compound  space group  system  method  remark  result
ZrSiO4  I41/amd  Al on Si's site, charge 0, spin 1/2, about Cs symmetry, nucleus: O with 1 Si at 1.63 Å and 2 Zr at 2.13 to 2.31 Å, 2.8 Å from the atom with the most spin, mean of 2 alike  hybrid DFT (HSE06)  a lower, rearranged state exists  isotropic hyperfine interaction with the oxygen-17 nucleus -4.84 MHz; ¹⁷O dipolar hyperfine coupling T (A∥ = a$_{iso}$ + 2T) -5.33 MHz; ¹⁷O NQCC 2.85 MHz; η$_Q$ 0.89; spin density integrated over the atom's Voronoi cell 0.028 electrons; local s-channel spin population (PAW-sphere projection) 0.001 electrons
PtCl2(CO)2 + H2S → PtH(SH)Cl2(CO)2 (gas phase, oxidative addition)  -  -  PBE0-D3(BJ)//ωB97X-D3(BJ)  the same calculation in ωB97M-V missed its lab check on activation energies  enthalpic barrier at 298 K from infinitely separated reactants along the singlet reaction path 147.8 kJ mol⁻¹
diffusion of the pair of substitutional Cl and a vacancy on Co sites along the Σ11 (113)[1-10] symmetric tilt grain boundary in fluorite CoSi2  -  -  DFT-PBEsol  not checked against measurements; a path might leave an antisite behind; a lower path may exist  migration activation energy E$_a$,m parallel to [1-10] 3.53 eV; migration activation energy E$_a$,m parallel to [33-2] 3.83 eV; lowest-direction migration energy relative to bulk 0.90 eV; migration barrier in the easiest direction minus the bulk's, plus the segregation energy -1.25 eV
an O vacancy with added H near the interface of amorphous HfO2 on amorphous InGaZnO4  -  6.3 Å into the amorphous InGaZnO4 from interface 1  hybrid DFT (HSE06)  one site in one model; shallow levels aren't counted; the passivant doesn't stay bonded at the defect; includes a wider rearrangement of the stack; its depth differs with its charge  thermodynamically stable charge state with E$_F$ at the valence band maximum of amorphous InGaZnO$_4$ 3 e; thermodynamically stable charge state for E$_F$ at the a-InGaZnO$_4$ CBM 1 e
GaMe3 adsorbed on bare Ge(111), with adatoms and rest atoms (2×2)  -  coverage 0.60 per nm², intact  HSE06-D3//r2SCAN+rVV10  the same calculation in r2SCAN+rVV10 missed its lab check; at best metastable, as a reacted form is lower in r2SCAN+rVV10  adsorption energy (negative if bound) -0.95 eV
CH$_3$ on Rh(211) with 1.7 preadsorbed MeCp ligands per nm²  -  cell cross-section 1.78 nm^2  rev-vdW-DF2  the layer has a lower arrangement that the search missed  shortest C–Rh bond length between adsorbate and surface 2.11 Å; shortest H–Rh bond length between adsorbate and surface 1.92 Å; longest C-H bond length in the adsorbate 1.16 Å
amorphous indium-gallium oxide (1:5 In:Ga)  -  O atom (bonded to 3 Ga; to 2 Ga without the defect; 3.50 Å from the defect) at an O vacancy holding one H (charge -1; as H on metal; the missing O was bonded to 3 Ga; nearest metals Ga at 1.4 Å, Ga at 1.9 Å, Ga at 2.0 Å, Ga at 3.2 Å and Ga at 3.5 Å)  LAK on r2SCAN geometries  such values missed their lab check; a learned potential made the glass; metals trap two of the electrons, and in HSE06 such forms are almost never as stable as charge +1  ¹⁷O QCC (C_Q) 6.16 MHz
Hf$_{0.5}$Zr$_{0.5}$O$_2$ (polar orthorhombic, No. 29) doped with Sc and W on 12.5% and 6.25% of the cation sites respectively  -  relaxed lattice parameters and positions (zero stress), one Hf$_{13}$Zr$_{13}$Sc$_4$W$_2$O$_{64}$ SQS, no configurational averaging  DFT (LDA)  not checked against measurements  a-axis lattice constant 5.188 Å; b 4.977 Å; unit-cell edge c 5.001 Å
V_O–F complex near the interface of Al$_2$O$_3$ with As-terminated GaAs(001)  -  depth 1.8 Å into a-Al$_2$O$_3$ above interface 1, the upper GaAs(001) face with As termination  hybrid DFT (HSE06)  one site in one model; not checked against measurements  binding energy of F referenced to interstitial F (5.4 Å into the amorphous Al$_2$O$_3$), Fermi energy at the VBM of GaAs, positive = bound 1.72 eV
2H-MoSe2 (P63/mmc) with Cl on 1% of the Se sites (3.2×10²⁰ cm⁻³)  -  bulk layered crystal, periodic array of neutral dopants, at the undoped r2SCAN+rVV10 lattice, a competing form, site symmetry m  r2SCAN+rVV10  not checked against measurements  total energy relative to the favored structure with 3m site symmetry -0.02 eV; average Cl nearest-neighbor distance 2.565 Å; shortest Cl nearest-neighbor distance 2.498 Å; largest first-shell Cl–neighbor separation 2.700 Å; distance of Cl from the ideal lattice position 0.10 Å; mag. moment/dopant 0.98 Bohr magnetons
corundum (alumina)  -  Cl$_{\mathrm{O}}$-N$_{\mathrm{O}}$ pair, charge +1, spin 1/2, about C1 symmetry, nucleus: O with 4 Al at 1.86 to 2.00 Å, 2.64 Å from the atom with the most spin  PBEsol on HSE06 geometries  -  isotropic hyperfine interaction with the oxygen-17 nucleus -11.6 MHz; ¹⁷O dipolar hyperfine coupling T (A∥ = a$_{iso}$ + 2T) -8.40 MHz; ¹⁷O NQCC 2.12 MHz; spin density integrated over the atom's Voronoi cell 0.051 electrons
reaction of WO(OH)3Cl with H2O to form WO(OH)4 and HCl in the gas phase  -  -  ωB97X-D3(BJ)  -  length of the reacting W–Cl bond in the first reactant 2.38 Å; Mayer's bond order for the reacting tungsten-chlorine bond in the first-listed reactant 0.90; W Hirshfeld charge (first reactant) 0.86 e; bond distance d(H–O) (reactant 2, reacting bond) 0.96 Å; BO_Mayer(H–O) of the reacting bond in reactant 2 1.00
ZrO$_2$ (polar orthorhombic, No. 29) doped with La and Nb on 6.25% and 6.25% of the cation sites respectively  -  (001) thin film, in-plane biaxial strain +2%, one Zr$_{28}$La$_2$Nb$_2$O$_{64}$ quasirandom supercell, homogeneous ferroelectric switching along the polar/spacer layer-exchange path  r2SCAN+rVV10  -  average volume per cation in the transition-state structure 35.77 Å³; computed bandgap energy (at the transition state) 3.76 eV
interstitially incorporated Ni in amorphous La$_2$Si$_2$O$_7$  -  charge state -1, E$_F$ at midgap, averaged over the lowest-energy site of each cell  r2SCAN+rVV10 on r2SCAN geometries  not checked against measurements; a learned potential made the glass  heat of solution relative to bulk Ni 3.30 eV; solution energy relative to a free Ni atom -1.55 eV
diffusion of the pair of substitutional Ti and a vacancy on Si sites along the (211) twin boundary in C11b WSi2  -  -  DFT (r2SCAN)  not checked against measurements  migration activation energy E$_a$,m parallel to [1-20] 2.96 eV; migration activation energy E$_a$,m parallel to [21-5] 3.38 eV; lowest-direction migration energy relative to bulk 1.71 eV
wurtzite aluminum nitride  -  Ge$_{\mathrm{Al}}$-Ti$_{\mathrm{Al}}$ pair, ground-state structure at each charge state q  hybrid DFT (HSE06)  the pair may not be bound; not checked against measurements  E$_f$(strained) − E$_f$(unstrained) for q = +2 at E$_F$ = E$_{VBM}$, hydrostatic ΔV/V$_0$ = -1.5% 77 meV; E$_f$(strained) − E$_f$(unstrained) for q = +2 at E$_F$ = E$_{VBM}$, hydrostatic ΔV/V$_0$ = +1.5% -73 meV; change in defect formation energy at -2% biaxial strain in the (001) plane for charge state +2, with the Fermi level at the VBM -150 meV; change in defect formation energy at +2% biaxial strain in the (001) plane for charge state +2, with the Fermi level at the VBM 159 meV; change in defect formation energy at -1% strain under uniaxial stress along [100] for charge state +2, most favorable orientation, Fermi level at the VBM -42 meV; change in defect formation energy at +1% strain under uniaxial stress along [100] for charge state +2, most favorable orientation, Fermi level at the VBM 26 meV
fluorinated wurtzite ZnO(10-10) (F coverage 11.9 nm⁻²)  -  surface Zn atom (bonded to 2 F and 2 O, and to F of the adsorbate; 1.3 Å below the adsorbate-free surface's top heavy atom) beside reacted XeF2 (split into FXe (on O) and F (on Zn)), at a coverage of 0.75/nm²  PBEsol ΔSCF on r2SCAN+rVV10 geometries  its lab check passed, but had no case like this; the surface is metastable, as it has a lower form; other products may be lower  Zn 2p3/2 binding energy shift relative to the substrate peak 0.56 eV
decomposition of SiH$_2$I$_2$* to SiHI$_2$* + H* over Co/Si-terminated CoSi(100) in the presence of preadsorbed atomic iodine (5.1 atoms/nm²)  -  cell cross-section 1.17 nm^2  harmonic transition-state theory on r2SCAN+rVV10//rev-vdW-DF2  the same calculation in rev-vdW-DF2 missed its lab check on clean surfaces' barriers; it may split as it lands; the layer rearranges into a higher form than its reference, and a lower one may exist; the search may have missed a lower arrangement of the layer; the slab's lower magnetic state isn't used  log10 k$_{fwd}$ (s⁻¹) at 200 °C 9.8; log10 k$_{fwd}$ (s⁻¹) at 300 °C 10.3; log10 k$_{fwd}$ (s⁻¹) at 400 °C 10.7
magnesium aluminate spinel  -  Co$_{\mathrm{i}}$ center  hybrid DFT (HSE06)  a lower state may be missing; less sure for a partly filled d or f shell; the host's gap may be too narrow; this method missed its lab check  E(3+/2+) - E$_{VBM}$ 0.92 eV; E$_{CBM}$ - E(3+/2+) 6.26 eV; E(2+/+) - E$_{VBM}$ 3.90 eV; E$_{CBM}$ - E(2+/+) 3.28 eV; E(+/0) - E$_{VBM}$ 6.34 eV; E$_{CBM}$ - E(+/0) 0.85 eV
NbN  P-6m2  Pt migration by the vacancy mechanism, on Nb's site, paired with a vacancy of Nb  RPBE on r2SCAN geometries  not checked against measurements  vacancy–solute binding energy, positive for attraction 0.96 eV
α-cristobalite SiO2(101) with 4.9 single silanols per nm²  -  gain peak (mostly the O-H stretch of weakly hydrogen-bonded OH bonded to Si) in the infrared difference spectrum (after less before, reacting groups only, field normal to the surface, 20 cm-1 line width) of the step O-H* + Si(nPr)(OMe)3 → O-Si(OMe)3* + C3H8, 1.6 nm² cell  r2SCAN+rVV10  such values missed their lab check in r2SCAN+rVV10; the product may have lower forms  harmonic vibrational frequency 3725 cm-1
hexagonal La2O3  P-3m1  Al on La's site next to N on O's site, charge -1, on the O site with 4 La at 2.37 to 2.45 Å, atom: O with 1 Al at 1.82 Å and 3 La at 2.52 to 2.61 Å, 1.8 Å from the defect  DFT (r2SCAN)  -  net Bader charge on O in the ground state -1.52 e; Bader charge difference Δq of O (defective minus pristine crystal) -0.16 e
an interstitial N2 molecule in amorphous Ga-Zn oxide (Ga:Zn = 1:2)  -  at a site beside a void where it rests at charge 0 as an N2 molecule, with N bonded to Zn at 2.33 Å, and N bonded to no metal, Fermi level at the conduction band minimum, against N2 gas  HISS  a learned potential made the glass; not checked against measurements; without dispersion; one site in one model  formation energy at charge 0 0.41 eV
K_W substitutional defect in amorphous WSi$_2$  -  averaged over sites  DFT (r2SCAN)  not checked against measurements; a learned potential made the glass; only 2 sites gave a value; sites were chosen for an easy hop of the host's atom  migration barrier into a neighboring W vacancy 1.32 eV
PtCl2(CO)2 + SiHCl3 → Pt(SiCl3)Cl(CO)2 + HCl (silylation, gas phase)  -  -  transition-state theory with Eckart tunneling on CCSD(T)//ωB97X-D3(BJ)  not checked against measurements; a lower saddle may exist; its basis overbinds saddles with such heavy atoms, so the barrier is probably too low  base-10 logarithm of the limiting high-pressure rate constant k$_∞$ in cm³ molecule⁻¹ s⁻¹ at 100 °C -32.8; base-10 logarithm of the limiting high-pressure rate constant k$_∞$ in cm³ molecule⁻¹ s⁻¹ at 200 °C -29.1; base-10 logarithm of the limiting high-pressure rate constant k$_∞$ in cm³ molecule⁻¹ s⁻¹ at 300 °C -26.7; base-10 logarithm of the limiting high-pressure rate constant k$_∞$ in cm³ molecule⁻¹ s⁻¹ at 400 °C -25.0
interfacial diffusion of Cl at the Cu(111)/α-quartz SiO$_2$(0001) coincidence interface with O termination  -  lattices matched 4:1 by surface cells, in-plane rotation 0°, SiO$_2$ lattice strained to fit by 2.8% and 2.8%  RPBE  the same calculation in r2SCAN missed its lab check; an idealized interface  ΔE for moving the solute from its most stable bulk Cu site to the segregation site (negative = downhill) -2.02 eV
monoclinic zirconia  -  Y$_{\mathrm{Zr}}$-Y$_{\mathrm{Zr}}$ pair, q = 0  DFT (r2SCAN)  -  2-atom average QTAIM charge for the lower-valued of 2 kinds of O site 3.1 Å from the defect centre -1.35 e; Bader charge on a single O atom at 3.1 Å from the defect centre, the higher of 2 distinct values there -0.75 e; net atomic charge from Bader analysis for one O atom 3.2 Å from the center of the defect -1.32 e; net atomic charge from Bader analysis for one O atom 3.9 Å from the center of the defect -1.36 e; net atomic charge from Bader analysis for one O atom 4.0 Å from the center of the defect -1.36 e; net atomic charge from Bader analysis for one Zr atom 4.2 Å from the center of the defect 2.66 e
amorphous indium gallium zinc oxide with an atomic ratio of In:Ga:Zn = 5:1:3  -  In atom (bonded to 4 O; to 5 O without the defect; 2.51 Å from the defect) at an O vacancy (charge +2; the missing O was bonded to 3 In and 1 Zn; nearest metals Zn at 2.2 Å, In at 2.4 Å, In at 2.5 Å, In at 2.6 Å and In at 3.0 Å)  HSE06 on r2SCAN geometries  such values missed their lab check, which had only other elements; a learned potential made the glass  QCC C_Q for In-115 -311 MHz
diffusion of the Ti vacancy along the Σ11 (113)[1-10] symmetric tilt grain boundary in rock-salt TiN  -  -  DFT-PBEsol  not checked against measurements  migration activation energy E$_a$,m parallel to [33-2] 2.46 eV
an extra In atom in amorphous Zr2Al2O7  -  charge +1, mean over cells' lowest sites  DFT (r2SCAN)  this method missed its lab check; a learned potential made the glass  nearest-neighbour distance from In 2.21 Å
gaseous Cu(acac)(py)  -  name: (acetylacetonato)(pyridine)copper  ωB97M-V//ωB97X-D3(BJ)  not checked against measurements; the double hybrid and the other functionals disagree  VIE 6.75 eV; adiabatic ionisation energy 6.32 eV
the reaction HCOOH* → HCOO* + H* on Ru(0001) precovered with 1.3 hfac per nm²  -  1.59 nm² cell, hfac: hexafluoroacetylacetonate  harmonic transition-state theory on RPBE//rev-vdW-DF2  -  common logarithm of the rate constant of the back reaction in s⁻¹ per site, at 300 °C and unit coverages 3.7